First-principles data

According to DFT (r2SCAN), Mg substituting for Co at the Σ11 (113)[1-10] symmetric tilt grain boundary in fluorite CoSi2 (one solute atom per 0.94 nm²) (remark: not checked against measurements; the host has moments that may be an artifact; the fracture surfaces are metastable) has a free-surface segregation energy from its most stable form, off the lattice sites beside an empty Co site, in bulk CoSi2 (negative if bound) (solute at its most stable site on either fracture surface) of -3.91 eV.

At the r2SCAN+rVV10 level, substitutional Ti at the Co site of the coincident-site heterointerface between Si-terminated CoSi2(111) and a two-layer graphene stack (one solute atom in 1.10 nm², cells matched 3:7 at the surfaces, in-plane twist 10.9°, graphene strains 0.1% and 0.1%) (remark: not checked against measurements; an idealized interface, with no sites tried inside the graphene; a lower, rearranged form isn't counted) shows a free-surface segregation energy from its most stable form, off the lattice sites beside an empty Co site, in bulk CoSi2 (negative if bound) (solute on the CoSi2 fracture surface) of -0.29 eV.